DFT results

Formula, Case, Method, Remark, Ionisation energy (mean of both faces) [eV], Electron affinity (mean of both faces) [eV], Calculated band gap (counting any surface states) [eV]
a free-standing (111) film of 5 cation layers cut from monoclinic (P21/c) ZrO2, with 2 H2O taken up on each face per 49 Å² cell, r2SCAN+rVV10, not checked against measurements; sensitive to the arrangement of H; the k-mesh can miss a band edge, 6.84, 2.55, 4.29